Calculated properties

- ZrNbC₂ (R3̄m): r2SCAN meta-GGA minimum Nb–C interatomic distance 2.26 angstrom, minimum Zr–C interatomic distance 2.33 angstrom
- HoIrGe₂ (Immm): r2SCAN meta-GGA Ge–Ge nearest-neighbor distance 2.45 angstrom, minimum Ir–Ge interatomic distance 2.45 angstrom, minimum Ho–Ge interatomic distance 2.92 angstrom, minimum Ho–Ir interatomic distance 3.15 angstrom
- MnCrVO₄ (Imma): r2SCAN+U minimum Cr–O interatomic distance 2.00 angstrom, minimum V–O interatomic distance 2.02 angstrom, minimum Mn–O interatomic distance 2.03 angstrom
- half-Heusler TiIrAs (F-43m): r2SCAN meta-GGA minimum Ir–As interatomic distance 2.56 angstrom, minimum Ti–Ir interatomic distance 2.56 angstrom
- Hg₃AsS₄Cl (P6₃mc): r2SCAN+rVV10 minimum As–S interatomic distance 2.28 angstrom, minimum Hg–S interatomic distance 2.46 angstrom, minimum Hg–Cl interatomic distance 2.95 angstrom
- BaSrCu₂Se₂F₂ (P4mm): r2SCAN meta-GGA minimum Sr–F interatomic distance 2.48 angstrom, minimum Cu–Se interatomic distance 2.51 angstrom, minimum Ba–F interatomic distance 2.63 angstrom
- Ho(SeO₃)F (P2₁/c): r2SCAN meta-GGA minimum Se–O interatomic distance 1.68 angstrom, minimum Ho–F interatomic distance 2.18 angstrom
- CaCo₂As₂ (I4/mmm): r2SCAN meta-GGA minimum Co–As interatomic distance 2.31 angstrom, minimum Ca–As interatomic distance 3.15 angstrom
- NaPdPS₄ (I4/mcm): r2SCAN meta-GGA minimum P–S interatomic distance 2.05 angstrom, minimum Pd–S interatomic distance 2.34 angstrom, minimum Na–S interatomic distance 3.10 angstrom
- MgHgO₂ (R3̄m): r2SCAN meta-GGA minimum Hg–O interatomic distance 1.98 angstrom, minimum Mg–O interatomic distance 2.12 angstrom
- Sr4GaTaO8 (Cmmm): r2SCAN meta-GGA minimum Ta–O interatomic distance 1.96 angstrom, minimum Ga–O interatomic distance 1.98 angstrom, minimum Sr–O interatomic distance 2.43 angstrom
- BaCaSbF₇ (P2₁/c): r2SCAN meta-GGA minimum Sb–F interatomic distance 2.02 angstrom, minimum Ca–F interatomic distance 2.23 angstrom, minimum Ba–F interatomic distance 2.61 angstrom
- InGaAsP (R3m): r2SCAN+rVV10 minimum Ga–As interatomic distance 2.43 angstrom, minimum Ga–P interatomic distance 2.45 angstrom, minimum In–P interatomic distance 2.55 angstrom
- Ta3S4 (P63/m): r2SCAN meta-GGA minimum Ta–S interatomic distance 2.46 angstrom
- InTa₇O₁₉ (P6̄c2): r2SCAN meta-GGA minimum Ta–O interatomic distance 1.91 angstrom, minimum In–O interatomic distance 2.32 angstrom
- AlH3 (Cmcm): r2SCAN meta-GGA minimum Al–H interatomic distance 1.71 angstrom